Crystal  Space group  System  Theory  Result
SrTi2O5  Cmcm  -  PBEsol, with HSE06's band energies  hole transport lifetime τ_tr 9 fs; hole mobility μ_h along the most favorable axis, calculated with full matrix elements 32 cm² V⁻¹ s⁻¹; thermopower magnitude at a hole density of 10¹⁸ cm⁻³ from the same model 580 μV/K; m*_DOS,h (HSE06 bands) 3.69 m_e; hole weighted mobility μ_w (mobility × DOS mass^(3/2)) 94 cm² V⁻¹ s⁻¹
Ag2HgSiSe3S  Cm  -  PBEsol, with HSE06's band energies  hole transport lifetime τ_tr 13 fs; hole mobility μ_h along the most favorable axis, calculated with full matrix elements 39 cm² V⁻¹ s⁻¹; thermopower magnitude at a hole density of 10¹⁸ cm⁻³ from the same model 490 μV/K; m*_DOS,h (HSE06 bands) 1.00 m_e; hole weighted mobility μ_w (mobility × DOS mass^(3/2)) 28 cm² V⁻¹ s⁻¹
Ag3GeF7  Cm  -  PBEsol, with HSE06's band energies  hole transport lifetime τ_tr 1 fs; hole mobility μ_h along the most favorable axis, calculated with full matrix elements 1 cm² V⁻¹ s⁻¹; thermopower magnitude at a hole density of 10¹⁸ cm⁻³ from the same model 710 μV/K; m*_DOS,h (HSE06 bands) 6.79 m_e; weighted electron mobility μ(m*_DOS/m_e)^(3/2) 7 cm² V⁻¹ s⁻¹; hole weighted mobility μ_w (mobility × DOS mass^(3/2)) 7 cm² V⁻¹ s⁻¹
GeSi4O2S4  I-4m2  carriers: both  PBEsol, with HSE06's band energies  hole transport lifetime τ_tr 14 fs; thermopower magnitude at a hole density of 10¹⁸ cm⁻³ from the same model 500 μV/K; relative contribution of acoustic modes to the resistivity of holes, to the nearest 5% 0.00 %; m*_DOS,h (HSE06 bands) 1.52 m_e; ambipolar mobility μ_a 39 cm² V⁻¹ s⁻¹
chalcopyrite CuBS2  -  carriers: both  PBEsol, with HSE06's band energies  hole transport lifetime τ_tr 200 fs; thermopower magnitude at a hole density of 10¹⁸ cm⁻³ from the same model 420 μV/K; relative contribution of acoustic modes to the resistivity of holes, to the nearest 5% 10 %; m*_DOS,h (HSE06 bands) 0.76 m_e; ambipolar mobility μ_a 582 cm² V⁻¹ s⁻¹